Ti3Te (Pm-3n) by r²SCAN+rVV10 → enthalpy of formation -0.4 eV per atom